| formula | symmetry | system | theory | remark | γ$_{surf}$ [J m⁻²] |
|---|---|---|---|---|---|
| ThPdSn | F-43m | (100) surface | r2SCAN | may be polar | 1.26 |
| rhombohedral Pb$_{6}$YTe$_{7}$ | R$\bar{3}$ | (10$\bar{1}$1) surface | r2SCAN+rVV10 | - | 0.32 |
| CaFe3Ti4O12 | Im-3 | (211) surface | r2SCAN | perhaps lowered by a distortion | 1.14 |
| monoclinic La$_{4}$Si$_{4}$O$_{13}$ | Pc | (010) surface | r2SCAN | perhaps lowered by a distortion | 1.48 |